First-principles data

crystal  symmetry  system  functional  remark  result  experimental value
Cu2Si  P-62m, No. 189  -  HSE  -  calculated band gap 0.00 eV  -
Sc7NiI12  R-3, No. 148  neutral Sc vacancy defect (10-fold site), 40-atom simulation cell  r²SCAN  -  calculated largest energy gap near the Fermi level 0.383 eV; calculated occupied-unoccupied gap 0.048 eV  -
SrGa2Al6  P4/mmm, No. 123  Al-site Si (site 2 of 3), 1/24 substitution  HSE  -  electronic density of states near the Fermi level (within about 0.4 eV) 0.377 states/eV per atom  -
chalcopyrite cadmium germanium phosphide  -  -  r²SCAN+D3(BJ)-ATM  -  calculated largest energy gap near the Fermi level 1.244 eV; calculated occupied-unoccupied gap 1.244 eV  band gap = 1.8 eV
CuAl7  Fm-3m, No. 225  neutral Al vacancy defect (next to 10 Al and 2 Cu), 64-atom simulation cell  r²SCAN+D3(BJ)-ATM  -  electronic density of states near the Fermi level (within about 0.4 eV) 0.365 states/eV per atom  -
CaCu2GeS4(100)  I-42m, No. 121  t_film = 5.8 Å  r²SCAN  -  calculated minimum vertical band gap 1.510 eV  -
Zn4S3Te  Amm2, No. 38  neutral native Zn interstitial, 32-atom simulation cell  PBE0-1/3  -  calculated largest energy gap near the Fermi level 2.455 eV; calculated occupied-unoccupied gap 2.455 eV  -
Cd5Zn2S7  Cm, No. 8  neutral Zn vacancy defect (site 2 of 2), 28-atom simulation cell  r²SCAN  doubtful: the moment doesn't fit the electron count, so bands are partly filled on this k-mesh  total magnetization of the cell 1.143 μB; largest single-site spin moment (m_max) 0.308 μB  -
In3Al2As5  I-4m2, No. 119  In-site Ge (site 2 of 2), 1/9 substitution  r²SCAN  -  lattice parameter a 4.181 Å; c-axis lattice parameter 29.74 Å; average of the 4 shortest interatomic distances from the doping site 2.526 Å; relative change in mean atomic volume -0.428 %  -
Ca6AuZn5  Cmmm, No. 65  -  PET-OMat-S (machine-learned potential)  without LO-TO splitting  highest phonon wavenumber at q = 0 (without LO–TO splitting) 188 cm^-1  -
ZrNi4P2(001)  P42/mnm, No. 136  t_film = 5.3 Å  HSE  -  electronic density of states near the Fermi level (within about 0.2 eV) 0.498 states/eV per atom  -
YCuAl  P-62m, No. 189  neutral Al vacancy defect, 27-atom simulation cell  GGA-PBEsol  -  electronic density of states near the Fermi level (within about 0.4 eV) 0.588 states/eV per atom  -
L12 Fe3Ge(111)  -  t_film = 8.3 Å  GGA-PBEsol  -  electronic density of states near the Fermi level (within about 0.2 eV) 0.689 states/eV per atom; spin polarisation of the electronic states near the Fermi level -48.74 %; largest single-site spin moment (m_max) 2.263 μB  -
Mg2NiSO3  Amm2, No. 38  -  GGA-PBEsol  doubtful: the cell and its end members may not have kept one structure  ΔE_mix vs. Cmmm Mg2NiO4 and Cmmm Mg2NiS4 -19.70 meV per atom  -
Ba2Zn4Si3GeO14  Pm, No. 6  -  r²SCAN  -  harmonic mean of the directional hole effective masses 2.723 m_e; ΔE_mix vs. Cmcm BaZn2Si2O7 and Cmcm BaZn2Ge2O7 1.465 meV per atom  -
YNi2In(10-10)  P63/mmc, No. 194  t_film = 7.5 Å  r²SCAN  -  mean nearest-neighbour distance 2.527 Å; geometric slab thickness excluding atomic radii 5.732 Å; shortest interatomic contact 2.308 Å  -
La2AsSe  I41/amd, No. 141  -  GGA-PBEsol  -  B_0 75 GPa  -
HfZrCl8  P2, No. 3  -  rev-vdW-DF2  -  average volume per atom 26.9 Å³/atom  -
CrCo2  Cmcm  -  GGA-PBEsol  -  θ_D from the mean sound velocity 630.9 K  -
L12 Pu3Ga(111)  -  t_film = 5.1 Å  r²SCAN  not the ground state  electronic density of states near the Fermi level (within about 0.2 eV) 1.690 states/eV per atom; spin polarisation of the electronic states near the Fermi level 60.41 %; largest single-site spin moment (m_max) 5.648 μB  -
Ba2MgAu4Si3  P-4m2, No. 115  neutral N interstitial defect, 40-atom supercell, elemental reference states  GGA-PBEsol  -  formation enthalpy 0.17 eV  -
TaNb6C3N4  Cm, No. 8  N-site O (site 4 of 4), 1/12 substitution  HSE  doubtful: it includes the strain energy of another functional's geometry  ΔE_sub -2.11 eV  -
MgAlB4(11-20)  P6/mmm, No. 191  t_film = 9.1 Å  r²SCAN  -  E_vac − E_F 4.63 eV  -
CsRb4Br5(110)  I4/mmm, No. 139  t_film = 3.5 Å  mBEEF  -  ionization potential 6.08 eV  -
powellite (calcium molybdate)  -  O-site P, 1/16 substitution  PBEsol+SOC  -  total magnetization of the cell 1 μB; largest single-site spin moment (m_max) 0.294 μB; largest absolute orbital contribution to an atom's magnetic moment 0.003 μB  -
Sr2PdAuIn4(010)  Amm2, No. 38  t_film = 11.4 Å  HSE  -  E_vac − E_F 3.53 eV  -
MnHfAs2  P-3m1, No. 164  neutral Mn vacancy defect, 32-atom simulation cell  r²SCAN  -  electronic density of states near the Fermi level (within about 0.4 eV) 0.297 states/eV per atom; spin polarisation of the electronic states near the Fermi level 8.84 %; total magnetization of the cell 28.09 μB; largest single-site spin moment (m_max) 4.129 μB  -
CaPtAl  -  (10-10) film, about 12 Å thick (on the ordered crystal's own axes), with Sr for the outermost Ca  N12  -  calculated band gap 0.00 eV  -
CaCrP2O7  P-1, No. 2  neutral Ca vacancy defect, 44-atom simulation cell  r²SCAN  not the ground state  total magnetization of the cell 14 μB; largest single-site spin moment (m_max) 3.205 μB  -
A15 Nb3In  -  In-site vanadium, 1/8 substitution  r²SCAN+rVV10  -  ΔE_sub -0.16 eV  -
ZrTi2Pt9  P4/mmm, No. 123  Ti-site Hf, 1/4 substitution  PET-OMat-S (machine-learned potential)  -  ΔE_sub -0.88 eV  -
SrTl2O2  R-3m, No. 166  -  MACE-MPA-0+D3(BJ) (machine-learned potential)  -  average volume per atom 22.2 Å³/atom  -